Calculated properties

Calculations on a P-for-Te substitution (P_Te) (site 1 of 4) in PtSTe (Pm) (1 in 8) with r²SCAN+D3(BJ) yield a DOS near E_F (about ±0.4 eV) of 0.246 states/eV per atom. Calculations on a Mo-for-Nb substitution (Mo_Nb) (12-fold site) in Be2Nb3 (P4/mbm) (1 in 18) with HSE12 yield a DOS near E_F (about ±0.4 eV) of 0.633 states/eV per atom. Calculations on TiNb2N3 (P-6m2) with DFT (r2SCAN) yield a DOS near E_F (about ±0.4 eV) of 0.353 states/eV per atom. Calculations on a C-for-B substitution (C_B) in Pd13B2 (P-1) (1 in 4) with r²SCAN+SOC yield a DOS near E_F (about ±0.4 eV) of 0.862 states/eV per atom. With DFT (r2SCAN), we obtain for a neutral Ru-on-Li antisite in LiCa2RuO6 (P21/c) (40-atom cell) a DOS near E_F (about ±0.4 eV) of 0.251 states/eV per atom, a spin polarization around the Fermi energy of 95.03 %, a total spin magnetic moment of the cell of 11 Bohr magnetons and a largest on-site spin moment of 1.667 Bohr magnetons. With DFT (PBEsol), we obtain for neutral Cd on the Mg site (Cd_Mg) in ordered Mg0.5Cd0.5S0.75Te0.25 (Cmmm) (32-atom cell) a DOS near E_F (about ±0.4 eV) of 0.111 states/eV per atom. With DFT (r2SCAN), we obtain for Hf3Fe (Cmcm) a DOS near E_F (about ±0.4 eV) of 1.083 states/eV per atom. With rMS-RPBEl, we obtain for TiWAg3Al3 (Pmmm) a DOS near E_F (about ±0.4 eV) of 0.657 states/eV per atom. With HSEsol, we obtain for a Sb-for-Ga substitution (Sb_Ga) in MAX-phase V2GaC (1 in 8) a DOS near E_F (about ±0.4 eV) of 0.418 states/eV per atom. With OFR2, we obtain for MgHf3N4 (Pm-3m) a DOS near E_F (about ±0.4 eV) of 0.171 states/eV per atom. Calculations on an Ag-for-Zn substitution (Ag_Zn) (6-fold site) in Hf3Zn3N (Fd-3m) (1 in 12) with DFT (PBEsol) yield a DOS near E_F (about ±0.4 eV) of 0.586 states/eV per atom. Calculations on neutral Ir on the Ru site (Ir_Ru) in MgRuIrGe (F-43m) (32-atom cell) with DFT (r2SCAN) yield a DOS near E_F (about ±0.4 eV) of 0.315 states/eV per atom.